1. PbGeO4 in Pnc2, orthorhombic: PET-MAD-S 1.6 (machine-learned potential) shear modulus (Hill average) 29.84 GPa, Young's modulus (Hill average) 84.19 GPa, Poisson's ratio (Hill average) 0.411, longitudinal speed of sound in a polycrystal 4.860 km/s, transverse speed of sound in a polycrystal 1.891 km/s, elastic Debye temperature 283.5 K
2. BaP4 in P21/c: SCAN0 calculated smallest direct gap 1.745 eV
3. MgCdSn2P4 in I-4: BEEF-vdW volume 26.1 Å³ per atom
4. NbIr2 in I4/mmm, tetragonal: HSE06 hybrid DFT (remark: doubtful: it relaxed to a cell whose proportions differ from the given one's by over 8%; without LO-TO splitting) highest zone-center phonon 193 cm⁻¹
5. MgCdSc8Zr2 in I4/mmm, -0.8% biaxial strain in the (110) plane: DFT (PBEsol) density of states within about 0.4 eV of the Fermi level 1.386 states/eV per atom, energy relative to the unstrained cell 1.191 meV/atom, mean in-plane stress, positive in tension -1.065 GPa
6. Ti6PtGa in Pm-3, cubic: DFT-LDA density of states within about 0.2 eV of the Fermi level 1.318 states/eV per atom
7. Nb4AuSiC2 in P-6m2, hexagonal: DFT-LDA density of states within about 0.2 eV of the Fermi level 0.553 states/eV per atom
8. AgHg2GaTe4 in I-42m, tetragonal, under biaxial strain of +2.4% in the (001) plane, other dimensions fixed: DFT (PBEsol) energy relative to the unstrained cell 10.47 meV/atom, mean in-plane stress, positive in tension 2.063 GPa